DFT results

We ran HISS on SrIr2As2 [I4/mmm] and found that its volume is 19.8 Å³ per atom.
We ran DFT-LDA on Ba2GeO4 [#139] and found that its lowest optical phonon at the zone centre (negative if imaginary) is 107.6 cm⁻¹.
When ordered SrS0.5Se0.5 [#160] is calculated with r2SCAN meta-GGA, the computed band gap is 2.79 eV.
We ran PBE0 on ordered GaAs0.8Sb0.2 [#160] (pressure: 1.5 GPa) and found that its computed smallest direct gap is 1.195 eV.